DFT results

With r²SCAN, we obtain for VO(AsO4) (Pnma) a high-frequency dielectric constant ε_∞ (r2SCAN) of 4.14.
Calculations on defect chalcopyrite CdGa2Se4 (I-4) with r²SCAN yield a high-frequency dielectric constant ε_∞ (r2SCAN) of 6.62. In experiments on CdGa2Se4 (I-4), the electronic permittivity is 6.2 (along c).
With r²SCAN, we obtain for MgSe (I4/mcm) a high-frequency dielectric constant ε_∞ (r2SCAN) of 4.21. As measured, MgSe (rock-salt, Fm-3m) has an electronic permittivity of 5.95.
With r²SCAN, we obtain for Pb3In4O12 (R3) a high-frequency dielectric constant ε_∞ (r2SCAN) of 6.15.